Computed values

Ca3Ni3Zn (Cmcm)
functional: r2SCAN meta-GGA
unscreened intraband plasma energy: 3.23 eV
smallest eigenvalue of the unscreened plasma frequency tensor: 2.96 eV
lowest volume plasmon energy E<sub>p</sub>: 6.13 eV
localized surface plasmon resonance quality factor −ε<sub>1</sub>/ε<sub>2</sub> at 633 nm: 0.25
solar absorptance of an opaque sample: 41 %
luminous transmittance T<sub>lum</sub> for a 10 nm thin film: 32 %

MgPt<sub>2</sub>Zn<sub>2</sub>Ga<sub>2</sub> (R-3m, no. 166)
functional: r2SCAN meta-GGA
unscreened intraband plasma energy: 6.88 eV
smallest eigenvalue of the unscreened plasma frequency tensor: 3.58 eV
lowest volume plasmon energy E<sub>p</sub>: 15.04 eV
localized surface plasmon resonance quality factor −ε<sub>1</sub>/ε<sub>2</sub> at 633 nm: 1.4
solar absorptance of an opaque sample: 28 %
luminous transmittance T<sub>lum</sub> for a 10 nm thin film: 44 %

Y<sub>3</sub>Ni<sub>3</sub>Ga (Cmcm, no. 63)
functional: r2SCAN meta-GGA
unscreened intraband plasma energy: 2.99 eV
smallest eigenvalue of the unscreened plasma frequency tensor: 2.48 eV
lowest volume plasmon energy E<sub>p</sub>: 13.75 eV
localized surface plasmon resonance quality factor −ε<sub>1</sub>/ε<sub>2</sub> at 633 nm: 0.16
solar absorptance of an opaque sample: 39 %
luminous transmittance T<sub>lum</sub> for a 10 nm thin film: 26 %

Ni<sub>9</sub>Al<sub>3</sub>C (P4/mmm, no. 123)
functional: r2SCAN meta-GGA
unscreened intraband plasma energy: 2.17 eV
smallest eigenvalue of the unscreened plasma frequency tensor: 1.70 eV
lowest volume plasmon energy E<sub>p</sub>: 18.26 eV
localized surface plasmon resonance quality factor −ε<sub>1</sub>/ε<sub>2</sub> at 633 nm: 0.51
solar absorptance of an opaque sample: 37 %
luminous transmittance T<sub>lum</sub> for a 10 nm thin film: 30 %